Calculated properties

Compound, Theory, "Mo–Br distance in the transition state, breaking bond [angstrom]", "Rigid-slab imaginary frequency at the first-order saddle point, given as a positive number [cm⁻¹]", q_Bader(ads) at the TS [e], ΔZPE‡ (forward) [eV]
Mo(HBr)NBr* → MoNBr* + HBr* on the Mo/N-terminated β-Mo2N(001) surface, rev-vdW-DF2, 3.10, 43, -0.95, -0.02